DFT results

Crystal; Space group; Case; Theory; Remark; Formation energy per atom [eV per atom]
Ga2AlP3; Cm; Cm order with 44% unlike pairs; GGA-PBEsol; -; -0.45
SrCaSc4O8; Amm2; -; MS-PBEl; doubtful: it includes the strain energy of another functional's geometry; -3.33
NaFeP; P4/nmm; -; MACE-MPA-0 (machine-learned potential); -; -0.51
PdGeS2Se; C2/m; -; r2SCAN+rVV10; -; -0.44